crystal  space group  method  result  expt.
CrInTl2F6  Fm-3m  r²SCAN+U  D_calc 6.51 g cm⁻³; energy above the convex hull of competing phases 35 meV per atom  -
vacancy-ordered double perovskite cesium zirconium bromide  -  rev-vdW-DF2  formation energy -1.7 eV/atom  formation enthalpy -1665 kJ/mol (298 K)
GaPtRh  Pnma  r2SCAN meta-GGA  formation energy -0.6 eV/atom  -
PbRb2As2  Ibam  HSE06 hybrid DFT  calculated minimum direct band gap 1.21 eV; D_calc 4.53 g cm⁻³; energy above the convex hull of competing phases 59 meV per atom  -
Mn3Y2P2O2  Cmcm  r²SCAN+rVV10  formation energy -2.0 eV/atom  -
RuGa2  Fddd  r2SCAN meta-GGA  D_calc 9.51 g cm⁻³; cohesive energy 4.43 eV/atom  -
NbInO3  Fd-3m  r2SCAN meta-GGA  total magnetic moment per atom 0.0 μ_B/atom  -
Y3Mn2Se2  R-3m  DFT-LDA  calculated energy gap 0.0 eV  -